DFT results

Crystal, Space group, Functional, Elastic constant (C11) [GPa], Elastic constant (C12) [GPa], Elastic constant (C13) [GPa], Elastic constant (C33) [GPa], Elastic constant (C44) [GPa], Elastic constant (C14) [GPa]
ZnAl, R-3m, r2SCAN, 126, 63.9, 75.4, 132, 40.1, -19.5